Task: estimate the PBEsol result for Sc replacing Ta (next to 7 Mo and 1 W) in Ta6WMo5 in Immm, No. 71 (8.33% Sc doping).
Answer: N(E) within ~0.4 eV of EF 0.863 states/eV per atom

Q: What does TM give for Re substituting for W in WRh3 in P63/mmc (16.7% Re)?
A: The N(E) within ~0.4 eV of EF is 0.773 states/eV per atom.

Q: What does r2SCAN give for a neutral Si antisite on the C site (site 2 of 4) in Ti3Ta4SiC4 in P3m1, No. 156 (48 atoms per supercell)?
A: The N(E) within ~0.4 eV of EF is 0.461 states/eV per atom.

Q: What does HSE06 give for La2AuAl7 in P4mm, No. 99?
A: The N(E) within ~0.4 eV of EF is 0.302 states/eV per atom.

Q: What does r2SCAN give for Ti4SnBiN2 in P-6m2?
A: The N(E) within ~0.4 eV of EF is 0.568 states/eV per atom.

Task: estimate the N12 result for NiAuSn3 in P21/c, No. 14.
Answer: N(E) within ~0.4 eV of EF 0.450 states/eV per atom

Q: What does HSE06 give for PbO2 (lead dioxide) in Pnma, No. 62?
A: The N(E) within ~0.4 eV of EF is 0.095 states/eV per atom.

Task: estimate the r2SCAN result for Zn replacing Ga (site 2 of 2) in AgGa2Se4 in I-4, No. 82 (substituted fraction x = 1/10).
Answer: N(E) within ~0.4 eV of EF 0.641 states/eV per atom

Q: What does mBEEF give for Re replacing Mn in VMn2Al5 in I4/mmm, No. 139 (substituted fraction x = 1/8) (remark: doubtful)?
A: The N(E) within ~0.4 eV of EF is 0.402 states/eV per atom, the spin polarization ratio near the Fermi energy is -20.21 %, the total magnetic moment per cell is 17.04 μ_B and the highest spin moment of any atom is 2.847 μ_B.

Task: estimate the r2SCAN-L result for TaCo2 in Fd-3m.
Answer: N(E) within ~0.4 eV of EF 1.355 states/eV per atom, spin polarization ratio near the Fermi energy -15.34 % and highest spin moment of any atom 0.361 μ_B

Q: What does r2SCAN+D3(BJ) give for Hf2TiSe3Te3 in P3m1 (remark: doubtful)?
A: The N(E) within ~0.4 eV of EF is 0.241 states/eV per atom.

Task: estimate the PBEsol result for Sr2IrNiGa4 in Pm.
Answer: N(E) within ~0.4 eV of EF 0.492 states/eV per atom

Task: estimate the r2SCAN result for a neutral Sn antisite on the In site in Au2InSn3 in P-6m2, No. 187 (36 atoms per supercell).
Answer: N(E) within ~0.4 eV of EF 0.412 states/eV per atom

Q: What does PBEsol give for Te substituting for Se (3-fold site) in Co4InSe8 in I-4m2 (1 in 16)?
A: The N(E) within ~0.4 eV of EF is 0.600 states/eV per atom.

Task: estimate the r2SCAN result for N replacing C in MgTi2C in R-3m, No. 166 (substituted fraction x = 1/7).
Answer: N(E) within ~0.4 eV of EF 0.560 states/eV per atom

Task: estimate the r2SCAN result for a neutral Si antisite on the Ge site (site 2 of 2) in Sn5Ge2Si5 in P3m1, No. 156 (36 atoms per supercell).
Answer: N(E) within ~0.4 eV of EF 0.075 states/eV per atom

Q: What does HSE06 give for the neutral Ta vacancy (next to 4 Mo and 4 W) in ordered TaW0.25Mo0.75 in Pmmm, No. 47 (32 atoms per supercell)?
A: The N(E) within ~0.4 eV of EF is 0.661 states/eV per atom.

Q: What does r2SCAN+SOC give for Ti replacing Hf in ScHfN2 in P4/mmm, No. 123 (substituted fraction x = 1/8)?
A: The N(E) within ~0.4 eV of EF is 0.229 states/eV per atom.

Q: What does r2SCAN-L give for a neutral Ge antisite on the Rh site (site 3 of 3) in Sc6Rh5Ge in Immm, No. 71 (24 atoms per supercell)?
A: The N(E) within ~0.4 eV of EF is 0.553 states/eV per atom.

Task: estimate the r2SCAN result for Ge substituting for Si (next to 4 Mo, 1 Si and 4 Ti) in Ti2Mo3Si4 in P21/c (1 in 16).
Answer: N(E) within ~0.4 eV of EF 0.659 states/eV per atom

Q: What does HSE06+D3(BJ) give for a neutral Pt vacancy (site 5 of 5) in Pt5S5Se4Te in P3m1 (45-atom cell)?
A: The N(E) within ~0.4 eV of EF is 0.215 states/eV per atom.

Q: What does r2SCAN+rVV10 give for Sc4InSe6 in P21/m, No. 11?
A: The N(E) within ~0.4 eV of EF is 0.301 states/eV per atom.

Q: What does HSE06 give for BaSr2Ca3 in P4/mmm, No. 123?
A: The N(E) within ~0.4 eV of EF is 1.215 states/eV per atom.

Task: estimate the vdW-DF-C09 result for 1T-hafnium ditelluride.
Answer: N(E) within ~0.4 eV of EF 0.257 states/eV per atom

Q: What does PBEsol give for Ru replacing Ir in IrNi7 in Fm-3m, No. 225 (substituted fraction x = 1/4)?
A: The N(E) within ~0.4 eV of EF is 1.587 states/eV per atom, the spin polarization ratio near the Fermi energy is -40.33 % and the highest spin moment of any atom is 0.824 μ_B.

Q: What does PBEsol give for a neutral Mg-on-Zr antisite in Mg2Zr3Pd3 in P63/mcm (32-atom cell)?
A: The N(E) within ~0.4 eV of EF is 0.761 states/eV per atom.

Q: What does r2SCAN give for Fe substituting for Rh in IrRhCo2 in I-4m2 (1 in 9)?
A: The N(E) within ~0.4 eV of EF is 1.100 states/eV per atom, the spin polarization ratio near the Fermi energy is -25.94 %, the total magnetic moment per cell is 49.75 μ_B and the highest spin moment of any atom is 3.167 μ_B.

Q: What does vdW-DF3-opt1 give for Sr2AuZn3 in Imm2, No. 44?
A: The N(E) within ~0.4 eV of EF is 0.614 states/eV per atom.

Task: estimate the r2SCAN result for Zn replacing Ge (4-fold site) in La2AgCu4Ge3 in P-4m2, No. 115 (substituted fraction x = 1/12).
Answer: N(E) within ~0.4 eV of EF 0.386 states/eV per atom

Task: estimate the rVV10 result for a neutral W interstitial in Ta2W3S5Se5 in Cm, No. 8 (30 atoms per supercell).
Answer: N(E) within ~0.4 eV of EF 0.268 states/eV per atom

Q: What does OFR2 give for Pb replacing In in HfPdIn in P31m, No. 157 (substituted fraction x = 1/9)?
A: The N(E) within ~0.4 eV of EF is 0.481 states/eV per atom.

Q: What does N12 give for Au replacing Pt in PtPdGe4 in R-3m, No. 166 (substituted fraction x = 1/4)?
A: The N(E) within ~0.4 eV of EF is 0.436 states/eV per atom.